DFT results

Ni in the symmetric tilt Σ3(112)/[11̄0] GB of fcc Al, one solute per 0.78 nm² of boundary area by r2SCAN (remark: this method missed its lab check; may depend on the cell's size) → solute binding energy at the most stable site relative to a substitutional site in bulk Al, negative if bound -0.65 eV